How well do first-principles methods describe Re5Si3 (I4/mcm)?

Formation energy
- experiment: -157.3 kJ/mol, or -0.2038 eV/atom (formation enthalpy, tetragonal, 298 K, uncertainty 62.8 kJ/mol)
- calculated, LDA: -0.123 eV/atom
- calculated, r2SCAN: -0.108 eV/atom